The (110) surface of TiNiAl2 (P4/mmm) (10.0 Å film) was studied in MS1 (remark: doubtful: it includes the strain energy of another functional's geometry), where its E$_{surf}$ equals 1.91 J/m².
Within DFT (PBEsol), Sr2Ni4GaGe (P21/m) is found to have a calculated bandgap energy of 0.00 eV.
Within r2SCAN meta-GGA, CaCoF$_4$(001) (I4$_1$/a, no. 88) (8.2 Å thick layer) is found to have an E$_{vac}$ − E$_{CBM}$ of 3.49 eV.
CoAl$_5$ (P3m1, no. 156) was studied in r2SCAN meta-GGA, where its a-axis lattice constant equals 2.791 angstrom and its length of lattice vector c equals 25.96 angstrom.
CoPt$_2$Cu$_2$(11$\bar{2}$0) (R3m, no. 160) (8.0 Å thick layer) was studied in DFT (PBEsol), where its E$_{surf}$ equals 2.21 J/m².
Within PET-OMAD-S (machine-learned potential), a neutral N interstitial in LaY2Pd9 (P4/mmm) (24-atom cell, from the pure elements) is found to have a formation energy E$_f$ of 1.26 eV.
F substituting for C (site 2 of 2) in Ti4C3S (P63/mmc) (16.7% F) was studied in r2SCAN meta-GGA, where its a-axis lattice constant equals 3.126 angstrom, its length of lattice vector c equals 22.23 angstrom, its mean distance between the dopant and its 6 nearest neighbours equals 2.480 angstrom and its volume change per atom equals 4.154 %.
Mg$_3$MnO$_4$ (I4/mmm, no. 139) was studied in DFT (PBEsol) (remark: not the ground state), where its mean density of states in a window of roughly ±0.2 eV centred on E$_F$ equals 0.081 states/eV per atom, its spin polarization near E$_F$ equals -41.98 %, its Voigt–Reuss–Hill shear modulus equals 99.70 GPa, its Young's modulus (Voigt–Reuss–Hill average) equals 244.7 GPa, its single-crystal elastic constant C11 equals 250.3 GPa and its single-crystal elastic constant C12 equals 84.78 GPa.
In$_5$Al$_2$Sb$_7$ (Cm, no. 8) was studied in AM05, where its calculated gap between the highest occupied and lowest unoccupied levels equals 0.000 eV.
Hf$_2$PdH$_2$ (I4/mmm, no. 139) was studied in rMS-RPBEl, where its mean density of states in a window of roughly ±0.2 eV centred on E$_F$ equals 0.661 states/eV per atom.
Within HSE06 hybrid DFT, the neutral Si self-interstitial in SnSi$_3$C$_2$Ge$_2$ (Fmm2, no. 42) (simulation box of 32 atoms) (remark: doubtful: the cells may differ in a second way, such as a distortion that only some of them made, so their differences needn't come from the stated change) is found to have a mean density of states in a window of roughly ±0.4 eV centred on E$_F$ of 0.141 states/eV per atom.
Within DFT (PBEsol), Mg-site Bi in Ca$_3$MgN (Pm$\bar{3}$m, no. 221) (1 of 8 replaced) is found to have a ΔE$_{sub}$ of -2.58 eV.
Within optB88-vdW, Fe$_3$Al$_2$B$_2$(110) (Cmmm, no. 65) (8.5 Å thick layer) (remark: doubtful: it includes the strain energy of another functional's geometry) is found to have an E$_{surf}$ of 2.95 J/m².
Vanadium-site W in L10 VIr (1 of 16 replaced) was studied in r2SCAN meta-GGA, where its mean density of states in a window of roughly ±0.4 eV centred on E$_F$ equals 0.972 states/eV per atom.
Zr$_2$ZnSi(010) (Amm2, no. 38) (5.7 Å thick layer) was studied in r²SCAN+D3(BJ), where its E$_{surf}$ equals 2.54 J/m².
Se-site Br (next to 3 As) in Sn$_2$As$_2$Se$_5$ (P$\bar{3}$m1, no. 164) (1 of 20 replaced) was studied in r²SCAN+rVV10 (remark: doubtful: the cells may differ in a second way, such as a distortion that only some of them made, so their differences needn't come from the stated change), where its calculated widest gap in the density of states around E$_F$ equals 0.527 eV.
Si substituting for Ga (11-fold site) in Ti2RhGa3 (P63/mmc) (1 in 18) was studied in r2SCAN meta-GGA, where its mean density of states in a window of roughly ±0.4 eV centred on E$_F$ equals 0.519 states/eV per atom.
Sr$_2$Au$_3$Ga$_4$Bi (P$\bar{4}$m2, no. 115) was studied in DFT (PBEsol) (remark: doubtful: it relaxed to a cell whose proportions differ from the given one's by over 8%), where its mean density of states in a window of roughly ±0.4 eV centred on E$_F$ equals 0.377 states/eV per atom.
A neutral vacancy on the Br sublattice (next to 1 Ca and 2 Pb) in a sheet of Ca$_2$PbBr$_6$ (simulation box of 27 atoms) was studied in HSE06 hybrid DFT (remark: doubtful), where its E$_{vac}$ − E$_{CBM}$ equals 4.18 eV.
The neutral Tl self-interstitial in RbHgTlCl$_6$ (P312, no. 149) (27-atom cell, μ$_i$ = μ$_i$(pure element)) was studied in r²SCAN-L (remark: doubtful: it includes the strain energy of another functional's geometry), where its formation energy E$_f$ equals -0.62 eV.
HgAs$_2$(10$\bar{1}$1) (P$\bar{3}$m1, no. 164) (8.4 Å thick layer) was studied in DFT (PBEsol), where its calculated bandgap energy equals 0.00 eV.
Rh$_3$Pd(100) (I4/mmm, no. 139) (3.8 Å thick layer) was studied in r²SCAN+rVV10, where its WF equals 5.17 eV.
A neutral O vacancy (site 4 of 10) in K2Cr3O10 (P21/c) (60-atom cell) was studied in HSE12 (remark: doubtful), where its calculated widest gap in the density of states around E$_F$ equals 2.307 eV.
BaSi$_2$ (barium disilicide) (R$\bar{3}$m, no. 166) was studied in TASK, where its mean density of states in a window of roughly ±0.4 eV centred on E$_F$ equals 0.225 states/eV per atom.